Calculations on the reaction B2H6(g) → BH3* + BH3(g) (dissociative adsorption) at the two atoms of one dimer (bare Ge and bare Ge) on otherwise H-covered Si(001)-2×1, with its top layer of Ge (2.36 nm² cell) with r2SCAN+rVV10 (remark: the saddle covers only part of the step) yield a R(B-Ge) in the transition-state geometry, new bond of 2.53 Å, a transition-state interatomic distance of the B–B bond broken in the reaction of 1.88 Å, a TS bond length of the shorter of the two B–H bonds that are cleaved of 1.34 Å, a TS bond length of the longer of the two B–H bonds that are cleaved of 1.76 Å and a lower bound on ν_imag at the transition state of 342 cm⁻¹.